According to r2SCAN, RbInBr2 [C2/c] has an electron effective mass of 0.60 m0.

At the LDA level, a sheet of ZrS2 [R-3m] (2 layers) shows an electron effective mass of 0.42 m0.

At the rVV10 level, an isolated sheet of PbZnTe2 [P3m1] (1 ML) shows an electron effective mass of 0.11 m0.

At the rVV10 level, ZrSi3S8 [P-3m1] (remark: doubtful: the gap is so narrow that the bands may be inverted) shows an electron effective mass of 0.37 m0.

According to PBEsol, SnPbTi2O6 [I4mm] (remark: doubtful) has an electron effective mass of 0.91 m0.

According to PBEsol, ordered Cd0.25Zn0.75Se0.125S0.125Te0.75 [Cm] has an electron effective mass of 0.09 m0.

At the HISS level, Sc2CrH6 [Fm-3m] shows an electron effective mass of 0.55 m0.

According to r2SCAN, CsRbHg3Sn2S8 [P1] has an electron effective mass of 0.32 m0.